MACE-MPA-0 (machine-learned potential) predicts that Fe$_{17}$Lu$_2$ (No. 166) has a Voigt–Reuss–Hill shear modulus of 68.84 GPa, a polycrystalline Young's modulus (Hill) of 172.4 GPa, a c$_{11}$ of 202.8 GPa, a c$_{12}$ of 67.11 GPa, a c$_{13}$ of 72.37 GPa and a c$_{33}$ of 217.5 GPa.